First-principles data

## Cs$_2$Li$_2$ZnF$_6$ (R-3m)
r2SCAN results
energy above hull (E$_{hull}$): 64 meV/atom
E$_{coh}$: 3.92 eV/atom
calculated density: 4.32 g/cc

## Rh$_2$Ir$_2$Cu (P-3m1), 193Ir Mössbauer spectroscopy
r2SCAN results
isomer shift (IS) at the Ir site relative to Ir metal: 0.24 mm/s

## AgBSe$_2$ (Pna2$_1$)
r2SCAN results
energy spacing of the two uppermost valence bands: 0.13 eV

## ordered CdTe$_{0.5}$Se$_{0.5}$ (I-42d)
r2SCAN+rVV10 results
energy spacing of the two uppermost valence bands: 0.00 eV

## Sr$_3$GeO$_5$ (I4cm)
r2SCAN results
average electron effective mass: 0.42 m₀

## LaCuSe2 (P21/c)
r2SCAN+rVV10 results
rate of change of the band gap with pressure: -56.0 meV/GPa
calculated change in band gap per unit volumetric strain: 3.71 eV
calculated direct-gap volume deformation potential a$_V$: 3.71 eV
bulk modulus under hydrostatic loading: 66.3 GPa

## Ba$_8$AgAu$_3$ (R-3m)
r2SCAN+rVV10 results
nearest-neighbour bond length d(Ba–Au): 3.25 Å
nearest-neighbour bond length d(Ba–Ag): 3.31 Å

## KBeScF6 (P21/m)
r2SCAN results
Be quadrupolar coupling magnitude: 0.178 MHz
frequency of the uppermost Be NQR line: 0.097 MHz
V$_{zz}$(Sc): -2.26 ×10²¹ V/m²
EFG asymmetry (Sc): 0.95
Sc quadrupolar coupling magnitude: 12.0 MHz
frequency of the uppermost Sc NQR line: 2.33 MHz

## ZrTaN$_3$ (Pnma)
r2SCAN shifted to the HSE06 gap results
a-axis refractive index at 589 nm: 3.73
RI at 589 nm (along b): 4.24
index of refraction along c at a wavelength of 589 nm: 3.25

## Cs3RbTl2H6 (P-3m1)
r2SCAN+rVV10 results
average QTAIM atomic volume of Cs: 39.8 Å³
average QTAIM atomic volume of Rb: 27.3 Å³
average QTAIM atomic volume of Tl: 38.2 Å³
average QTAIM atomic volume of H: 13.6 Å³

## BaCa3Zn4 (P4/mmm)
r2SCAN results
hyperbolic window width: 0.00 eV
interband ε$_2$ averaged over 800–2500 nm: 29

## La$_2$In$_3$Bi$_3$ (Pmmm)
r2SCAN+rVV10 results
formation energy from the elements: -0.64 eV/atom

## Th$_4$GeTe$_4$ (C2/m)
r2SCAN+rVV10 results
interband imaginary permittivity ε″ at 0.5 eV: 22
interband imaginary permittivity ε″ at 0.75 eV: 30
interband imaginary permittivity ε″ at 1 eV: 23
interband imaginary permittivity ε″ at 1.25 eV: 11
interband imaginary permittivity ε″ at 1.5 eV: 5.7
interband imaginary permittivity ε″ at 2 eV: 4.2

## YRhBi$_2$ (I4/mmm)
r2SCAN+rVV10 results
average QTAIM atomic volume of Y: 16.4 Å³
average QTAIM atomic volume of Rh: 20.6 Å³
average QTAIM atomic volume of Bi: 30.5 Å³

## Nb$_2$V$_3$W$_6$ (C2/m)
r2SCAN results
D(E$_F$): 0.59 per eV per atom

## Pt$_3$Sb$_2$ (P-3m1)
r2SCAN results
formation energy from the elements: -0.30 eV/atom

## SrAg$_4$F$_{12}$ (Im-3m)
r2SCAN results
interband imaginary permittivity ε″ at 0.5 eV: 11
interband imaginary permittivity ε″ at 0.75 eV: 11
interband imaginary permittivity ε″ at 1 eV: 9.5
interband imaginary permittivity ε″ at 1.25 eV: 7.8
interband imaginary permittivity ε″ at 1.5 eV: 5.7
interband imaginary permittivity ε″ at 2 eV: 0.91

## C$_{20}$H$_8$Cl$_2$N$_4$O$_4$ (P2$_1$/c)
r2SCAN+rVV10 results
volume per atom: 10.6 Å3/atom

## Rb7SmFe6O2(PO4)8 (P-1)
r2SCAN+U results
stiffness coefficient c$_{45}$: -2.1 GPa
stiffness coefficient c$_{46}$: 4.8 GPa
stiffness coefficient c$_{56}$: 1.9 GPa

## ScCrIr4Ga2 (P4/mmm)
r2SCAN results
magnetic moment per atom: 0.00 μB/atom

## Ca$_2$PtH$_4$ (Pmmn)
r2SCAN results
calculated energy gap: 1.16 eV

## GdCu2InO4 (P-3m1)
r2SCAN results
Cu quadrupolar coupling magnitude: 47.2 MHz
frequency of the uppermost Cu NQR line: 23.6 MHz
V$_{zz}$(In): 10.8 ×10²¹ V/m²
EFG asymmetry (In): 0.00
In quadrupolar coupling magnitude: 202 MHz
frequency of the uppermost In NQR line: 33.6 MHz

## CsBa2BiO5 (Immm)
r2SCAN results
volume per atom: 19.5 Å3/atom

## RbK2Tb(PO4)2 (P-3m1)
r2SCAN shifted to the HSE06 gap results
static refractive index n(0): 1.61
ε$_{inf}$: 2.60
index of refraction n for 589 nm light: 1.63
birefringence Δn at long wavelengths: 0.003
optical birefringence at 589 nm: 0.003
V$_d$: 67